DFT results

compound & case & method & minimum F bond length at the lowest-energy domain-wall site [Å] & net atomic charge of F from Bader analysis, most stable site at the DW [e] & distance from F to its nearest bonded neighbor in the preferred domain [Å] & Bader atomic charge of F in the domain where it is most stable [e] \\
\hline
F_O at the 180° (11-20) DW in R3c-LiNbO3 & Y-type domain wall, defect charge +1, position (0.875, 0.25, 0.625) referred to the paraelectric parent's rhombohedral cell, one defect per 82 Å² in the wall plane & r2SCAN+rVV10 & 1.99 & -0.82 & 2.04 & -0.82 \\
F in place of O at the 180° domain wall on (010) in polar orthorhombic (Pca21) Hf0.5Zr0.5O2 & with the tetragonal pattern kept and the polar layers in register, cations ordered in planes that alternate along c, charge +1, defect at (0.25, 0.75, 0.25) of the non-polar parent's cell, 3-fold O site, one defect per 53 Å² of wall & r2SCAN+rVV10 & 2.13 & -0.82 & 2.16 & -0.82 \\